With r²SCAN on r²SCAN+rVV10 geometries, we obtain for a surface Ti atom (bonded to 5 N, and to O of the adsorbate; 0.1 Å above the adsorbate-free surface's top heavy atom; one of 2 alike) beside the adsorbed product of the step MoO2Cl* → MoO2* + Cl* (earlier: MoO2Cl2 dissociates at its bond to Cl) on clean (100) surface of TiN (coverage 0.86 per nm²) (remark: the product may have lower forms) a ground-state Bader charge of Ti of 1.94 e and a final-state partial charge on Ti from Bader analysis, including the charge of the core hole of 1.56 e. Calculations on a surface Ti atom (bonded to 8 Si, and to F of the adsorbate; level with the adsorbate-free surface's top heavy atom) beside intact adsorbed HF on bare C54-TiSi2(001) (coverage 0.64 per nm²) with r²SCAN on r²SCAN+rVV10 geometries (remark: the thin slab distorts; the surface is metastable, as it has a lower form) yield a ground-state Bader charge of Ti of 1.31 e and a final-state partial charge on Ti from Bader analysis, including the charge of the core hole of 0.91 e. Calculations on Mg substituting for Ti (MgTi) in anatase TiO2 in I4_1/amd (charge -2, atom: Ti with 6 O at 1.87 to 2.04 Å, 3.0 Å from the defect) with DFT (r2SCAN) yield a ground-state Bader charge of Ti of 2.32 e and a Ti Bader charge variation ΔQ with respect to the perfect lattice of -0.01 e.